First-principles data

We ran the study of adsorption in BEEF-vdW (on RPBE's structures) on the (001) surface plane of HfZr₄N₆ (space group Cmcm, no. 63) and found that its spread of the adsorption energy of CO over BEEF-vdW's ensemble is 0.18 eV. When the (010) surface plane of Zr₂NbC₃ (space group Pnma, no. 62) (slab: large) is calculated with the study of adsorption in BEEF-vdW (on RPBE's structures), the spread of the adsorption energy of CO over BEEF-vdW's ensemble is 0.30 eV. When the (015) surface plane of Ti₂PdCu₂ (space group Immm, no. 71) (slab: large) is calculated with the study of adsorption in BEEF-vdW (on RPBE's structures), the spread of the adsorption energy of CO over BEEF-vdW's ensemble is 0.20 eV. When the (201) surface plane of ZrPd₆Zn (space group P4/mmm, no. 123) (slab: large) is calculated with the study of adsorption in BEEF-vdW (on RPBE's structures), the spread of the adsorption energy of CO over BEEF-vdW's ensemble is 0.21 eV. We ran the study of adsorption in BEEF-vdW (on RPBE's structures) on the (101̄) surface plane of MgTi₅N₆ (space group C2/m, no. 12) (slab: large) and found that its spread of the adsorption energy of CO over BEEF-vdW's ensemble is 0.16 eV. We ran the study of adsorption in BEEF-vdW (on RPBE's structures) on the (010) surface plane of Ta₃V₇Si₆ (space group Cm, no. 8) (slab: large) and found that its spread of the adsorption energy of CO over BEEF-vdW's ensemble is 0.15 eV. We ran the study of adsorption in BEEF-vdW (on RPBE's structures) on the (010) surface plane of Sc₂Zr₃Ge₄ (space group Pnma, no. 62) (slab: large) and found that its spread of the adsorption energy of CO over BEEF-vdW's ensemble is 0.20 eV. We ran the study of adsorption in BEEF-vdW (on RPBE's structures) on the (103) surface of LaPt2Al2 (space group I4/mmm) and found that its spread of the adsorption energy of CO over BEEF-vdW's ensemble is 0.16 eV.